Calculated properties

According to PBEsol+D3, In2GaSb3 [I-4m2] has an energy of formation of -0.08 eV/atom.